Simulation summary

crystal & case & theory & remark & initial-state In 1s binding-energy shift (relative to its element's mean in the defect-free film) [eV] & initial-state In 1s binding-energy shift (relative to the same atom without the defect) [eV] \\
\hline
amorphous InGaZnO$_4$ (a-InGaZnO$_4$) & In atom (bonded to 5 O; 3.02 Å from the defect) at an O vacancy holding one H (charge -1; as H on metal; the missing O was bonded to 3 In; nearest metals In at 1.7 Å, In at 1.8 Å, In at 2.2 Å, Zn at 3.1 Å and In at 3.2 Å) & r2SCAN meta-GGA & not checked against measurements; a learned potential made the glass; it may ionize in a larger cell; metals trap two of the electrons, and in HSE06 such forms are almost never as stable as charge +1; without the cell's charged background, about 0.2 eV higher per unit of positive charge; with the core hole its sign may differ & 0.43 & -0.06 \\
amorphous InGaZnO_x (In/Ga/Zn molar ratio 3/2/1) & In atom (bonded to 6 O; 3.88 Å from the defect) at an O vacancy (charge +2; the missing O was bonded to 1 In and 2 Ga; nearest metals In at 2.3 Å, Ga at 2.3 Å, Ga at 2.4 Å, In at 2.9 Å and In at 3.4 Å) & r2SCAN meta-GGA & not checked against measurements; a learned potential made the glass; includes a lasting rearrangement of the glass; without the cell's charged background, about 0.2 eV higher per unit of positive charge; with the core hole its sign may differ & 0.13 & -0.04 \\
amorphous In-Ga oxide (In:Ga = 2:1) & In atom (bonded to 6 O; 3.86 Å from the defect) at an O vacancy holding one H (charge -1; as H on metal; the missing O was bonded to 2 In and 2 Ga; nearest metals In at 1.9 Å, Ga at 1.9 Å, Ga at 2.1 Å, In at 2.6 Å and Ga at 3.5 Å) & r2SCAN meta-GGA & not checked against measurements; a learned potential made the glass; metals trap two of the electrons, and in HSE06 such forms are almost never as stable as charge +1; without the cell's charged background, about 0.2 eV higher per unit of positive charge; with the core hole its sign may differ & -0.29 & -0.06 \\
amorphous In-Ga-Zn oxide (In:Ga:Zn = 1:4:1) & In atom (bonded to 6 O; 3.63 Å from the defect) at an O vacancy holding one H (charge -1; as H on metal; the missing O was bonded to 1 In and 2 Ga; nearest metals Ga at 1.8 Å, Ga at 2.0 Å, In at 2.5 Å, Zn at 3.3 Å and Ga at 3.4 Å) & r2SCAN meta-GGA & not checked against measurements; a learned potential made the glass; it may ionize in a larger cell; metals trap two of the electrons, and in HSE06 such forms are almost never as stable as charge +1; without the cell's charged background, about 0.2 eV higher per unit of positive charge; with the core hole its sign may differ & -0.19 & -0.09 \\
amorphous In-Ga-Zn oxide (In:Ga:Zn = 3:1:2) & In atom (bonded to 6 O; 3.89 Å from the defect) at an O vacancy holding one H (charge +1; as H on metal; the missing O was bonded to 1 In and 2 Zn; nearest metals Zn at 1.9 Å, Zn at 2.0 Å, In at 2.1 Å, In at 3.3 Å and Ga at 3.4 Å) & r2SCAN meta-GGA & not checked against measurements; a learned potential made the glass; without the cell's charged background, about 0.2 eV higher per unit of positive charge; with the core hole its sign may differ & 0.26 & 0.03 \\
amorphous In$_2$O$_3$ (a-In$_2$O$_3$) & In atom (bonded to 6 O; 3.88 Å from the defect) at an O vacancy with one H 3.3 Å away (charge -1; as H on metal; the missing O was bonded to 3 In; the metals nearest to the vacant site are In at 1.4 Å, In at 1.9 Å, In at 2.3 Å, In at 3.1 Å and In at 3.8 Å) & r2SCAN meta-GGA & not checked against measurements; a learned potential made the glass; metals trap two of the electrons, and in HSE06 such forms are almost never as stable as charge +1; without the cell's charged background, about 0.2 eV higher per unit of positive charge; with the core hole its sign may differ & -0.26 & -0.10 \\
amorphous InGaZnO_x (In/Ga/Zn molar ratio 4/1/1) & In atom (bonded to 4 O; to 5 O without the defect; 2.69 Å from the defect) at an O vacancy (charge +2; the missing O was bonded to 4 In; nearest metals In at 2.2 Å, In at 2.4 Å, In at 2.5 Å, In at 2.7 Å and In at 3.6 Å) & r2SCAN meta-GGA & not checked against measurements; a learned potential made the glass; without the cell's charged background, about 0.2 eV higher per unit of positive charge; with the core hole its sign may differ & 0.51 & 0.46 \\
amorphous InGaZnO_x (In/Ga/Zn molar ratio 2/1/3) & In atom (bonded to 5 O; 3.34 Å from the defect) at interstitial H (charge -1; as H on metal; nearest metals Zn at 1.7 Å, Ga at 1.8 Å, In at 2.6 Å, Ga at 3.0 Å and Zn at 3.0 Å) & r2SCAN meta-GGA & not checked against measurements; a learned potential made the glass; usually not the lowest form at this charge; without the cell's charged background, about 0.2 eV higher per unit of positive charge; with the core hole its sign may differ & 0.10 & -0.01 \\
indium zinc oxide (amorphous, 2 In per 1 Zn) & In atom (bonded to 6 O; to 4 O without the defect; 3.90 Å from the defect) at an O vacancy (charge +2; the missing O was bonded to 3 In; nearest metals In at 2.0 Å, In at 2.5 Å, In at 3.4 Å, In at 3.5 Å and In at 3.7 Å) & r2SCAN meta-GGA & not checked against measurements; a learned potential made the glass; without the cell's charged background, about 0.2 eV higher per unit of positive charge; with the core hole its sign may differ & -0.20 & -0.35 \\
amorphous InGaZnO_x (In/Ga/Zn molar ratio 3/1/1) & In atom (with a share of the trapped electrons; neighbours O at 2.10, 2.13, 2.21 and 2.22 Å; nearest metal Zn at 3.00 Å; 1.62 Å from the defect) at an O vacancy (charge 0; the missing O was bonded to 2 In and 2 Zn; nearest metals In at 1.6 Å, In at 1.8 Å, Zn at 2.3 Å, Zn at 2.5 Å and Zn at 3.2 Å) & r2SCAN meta-GGA & not checked against measurements; a learned potential made the glass; includes a lasting rearrangement of the glass; with the core hole its sign may differ & 0.19 & 0.69 \\
amorphous In-Ga-Zn oxide (In:Ga:Zn = 4:2:3) & In atom (bonded to 5 O; 2.78 Å from the defect) at an O vacancy with one H 2.7 Å away (charge -1; as H on metal; the missing O was bonded to 1 In, 1 Ga and 1 Zn; the metals nearest to the vacant site are Zn at 1.8 Å, In at 1.8 Å, In at 2.8 Å, In at 2.9 Å and Ga at 3.1 Å) & r2SCAN meta-GGA & not checked against measurements; a learned potential made the glass; metals trap two of the electrons, and in HSE06 such forms are almost never as stable as charge +1; without the cell's charged background, about 0.2 eV higher per unit of positive charge; with the core hole its sign may differ & 0.26 & 0.30 \\
amorphous In-Ga-Zn oxide (In:Ga:Zn = 2:3:1) & In atom (bonded to 6 O; to 5 O without the defect; 3.38 Å from the defect) at an O vacancy (charge +2; the missing O was bonded to 2 In, 1 Ga and 1 Zn; nearest metals In at 2.3 Å, In at 2.6 Å, Zn at 2.7 Å, Ga at 2.7 Å and In at 3.4 Å) & r2SCAN meta-GGA & not checked against measurements; a learned potential made the glass; without the cell's charged background, about 0.2 eV higher per unit of positive charge; with the core hole its sign may differ & 0.41 & 0.23 \\
indium zinc oxide (amorphous, 1 In per 2 Zn) & In atom (bonded to 6 O; 3.93 Å from the defect) at an O vacancy holding one H (charge +1; as H on metal; the missing O was bonded to 2 In and 2 Zn; nearest metals Zn at 2.0 Å, In at 2.1 Å, Zn at 2.1 Å, In at 2.5 Å and Zn at 2.9 Å) & r2SCAN meta-GGA & not checked against measurements; a learned potential made the glass; without the cell's charged background, about 0.2 eV higher per unit of positive charge; with the core hole its sign may differ & -0.14 & -0.01 \\
amorphous In-Ga-Zn oxide (In:Ga:Zn = 1:3:6) & In atom (bonded to 5 O; 3.14 Å from the defect) at an O vacancy holding two H (charge +2; as one H on metal and a hydroxyl; the missing O was bonded to 3 In and 1 Zn; nearest metals In at 2.2 Å, In at 2.4 Å, Zn at 2.5 Å, In at 3.1 Å and In at 3.2 Å) & r2SCAN meta-GGA & not checked against measurements; a learned potential made the glass; without the cell's charged background, about 0.2 eV higher per unit of positive charge; with the core hole its sign may differ & -0.04 & 0.03 \\
indium zinc oxide (amorphous, 5 In per 1 Zn) & In atom (bonded to 5 O and 1 H; to 6 O without the defect; 2.03 Å from the defect) at interstitial H (charge -1; as H on metal; nearest metals In at 1.9 Å, In at 2.0 Å, Zn at 2.7 Å, In at 2.9 Å and In at 3.5 Å) & r2SCAN meta-GGA & not checked against measurements; a learned potential made the glass; usually not the lowest form at this charge; includes a lasting rearrangement of the glass; without the cell's charged background, about 0.2 eV higher per unit of positive charge; with the core hole its sign may differ & -0.46 & -0.10 \\
amorphous InGaZnO_x (In/Ga/Zn molar ratio 1/1/2) & In atom (bonded to 5 O; 3.92 Å from the defect) at interstitial H (charge -1; as a hydroxyl; nearest metals Zn at 2.5 Å, Zn at 2.6 Å, Ga at 2.7 Å, In at 2.9 Å and Zn at 3.0 Å) & r2SCAN meta-GGA & not checked against measurements; a learned potential made the glass; metals trap two of the electrons, and in HSE06 such forms are almost never as stable as charge +1; includes a lasting rearrangement of the glass; without the cell's charged background, about 0.2 eV higher per unit of positive charge; with the core hole its sign may differ & 0.14 & -0.17 \\